Compound; Symmetry; Case; Functional; Remark; Surface energy [J/m^2]
MgAg5Ga6; C2/m; (010) surface, 8.8 Å film; PET-OMAD-S (machine-learned potential); -; 0.81
tetragonal AgZn2AlSe4(1 0 0) surface; No. 121; thickness t = 5.8 Å; r²SCAN+SOC; doubtful: it includes the strain energy of another functional's geometry; 0.62
K2CdSbH; P21/m; (100) surface, 7.1 Å film; LDA; -; 0.25
tetragonal Zr4Mn(1 1 0) surface; No. 87; thickness t = 11.0 Å; MACE-MPA-0 (machine-learned potential); -; 1.33
TaV2N; C2/m; (001) surface, 5.6 Å film; AM05; doubtful: it includes the strain energy of another functional's geometry; 3.95
tetragonal BaPt2Zn4(1 0 0) surface; No. 136; thickness t = 7.9 Å; PBEsol; -; 1.21
TaSn2; Fddd; (010) surface, 9.8 Å film; PET-OMAD-S (machine-learned potential); -; 1.34
orthorhombic Mn6Co5Ni(0 0 1) surface; No. 71; thickness t = 6.0 Å; r2SCAN; -; 2.41